When Co2PtSi6 (space group P-3m1) is calculated with MACE-MPA-0 (machine-learned potential), the formation energy is -0.47 eV per atom. When CdAgN (space group P63/mmc) is calculated with PBE+D3(BJ) (remark: doubtful), the density of states within about 0.2 eV of the Fermi energy is 0.185 states/eV per atom. When a 2D slab of Sc2Te3 (+2% uniaxial strain along a shortest lattice vector) is calculated with LDA, the ionisation energy is 5.40 eV. Experiment gives ZrPbO3 (Pbam) an electronic permittivity of 4.8 and a refractive index of 2.2 (at 589 nm, greatest principal value). When cubic ZrPbO3 (space group Pm-3m) is calculated with PBEsol, the ε_∞ (isotropic average) is 6.963, the static refractive index n(0) averaged over directions is 2.639 and the Δn (n_e − n_o) is 0.000. When NbPSe (space group Immm) is calculated with r2SCAN, the calculated VBM–CBM gap is 0.00 eV. When Cd4SSeTe2 (space group R3m) (+1.5% biaxial strain in the (0001) plane) is calculated with Stillinger-Weber (force field), the strain-induced change in total energy is 3.900 meV/atom and the mean in-plane normal stress in the tension-positive convention is 1.390 GPa. When trigonal GeSb4Te7 (-1% uniaxial strain along [0001]) is calculated with LDA, the strain-induced change in total energy is 0.418 meV/atom and the tension-positive uniaxial stress is -0.445 GPa. We ran PBE on a 2D slab of Bi2S3 and found that its calculated lowest direct band-gap energy E_dir is 1.463 eV. We ran LDA on ReWSe4 (space group P-6m2) (remark: doubtful: it includes the strain energy of another functional's geometry) and found that its formation energy is -0.34 eV per atom. We ran RPBE on SnGeSi (space group P3m1) and found that its V/N is 27.7 A^3/atom. We ran PBE on LiAgClBr (space group P3m1) (+3% biaxial strain in the (10-10) plane) (remark: without LO-TO splitting) and found that its maximum zone-center phonon frequency (no LO-TO splitting) is 263 cm⁻¹. We ran BLYP on Mg2SSe (space group P3m1) and found that its calculated lowest direct band-gap energy E_dir is 2.788 eV. We ran LDA on a sheet of CrCl3 and found that its ionisation energy is 6.46 eV. When cubic HfPbO3 is calculated with PBEsol, the formation energy is -2.58 eV per atom. When Ge2ZrTiO6 (space group R3m) (-1.2% uniaxial strain along [0001]) is calculated with PBEsol, the V/N is 13.0 A^3/atom. We ran PBEsol on FeLiS2 (space group C2/m) (remark: doubtful) and found that its density of states within about 0.4 eV of the Fermi energy is 0.725 states/eV per atom. When Ti2ZrPb3O9 (space group Pm) (+2.4% biaxial strain in the (001) plane) is calculated with PBEsol, the directional harmonic mean hole mass ⟨1/m_h*⟩⁻¹ is 0.572 m₀, the strain-induced change in total energy is 8.440 meV/atom and the mean in-plane normal stress in the tension-positive convention is 4.455 GPa. We ran PBEsol on MoCrTi4N6 (space group C2/m) and found that its magnetization M is 0.18 Bohr magnetons per atom. We ran PBE+D3(BJ) on Mo2WNbS8 (space group P-6m2) (at 0.5 GPa) and found that its calculated VBM–CBM gap is 0.00 eV. When GaInNAs (space group R3m) is calculated with PBE, the unit cell dimension a is 3.812 Å, the c lattice constant is 18.77 Å, the mass density is 5.767 g/cm³, the average nearest-neighbor distance is 2.158 Å, the shortest N–X distance (X in the first shell) is 1.963 Å and the largest N–ligand distance in the first coordination shell is 1.963 Å. When AlGaNP (space group P3m1) is calculated with PBE, the V/N is 15.5 A^3/atom. We ran PBEsol on HfCrCuSe4 (space group P2/m) (+1% uniaxial strain along [001]) and found that its magnetization M is 0.42 Bohr magnetons per atom. When a 2D slab of GeBi2Te4 (+2% uniaxial strain along a shortest lattice vector) is calculated with PBE0@PBE (remark: doubtful), the conduction band minimum below the vacuum level is 4.00 eV. When a 2D slab of ScTeCl (+1% uniaxial strain along a shortest lattice vector) is calculated with r2SCAN, the directional harmonic mean hole mass ⟨1/m_h*⟩⁻¹ is 1.631 m₀, the strain-induced change in total energy is 0.134 meV/atom and the uniaxial stress as force per unit width (positive for tension) is 0.122 N/m.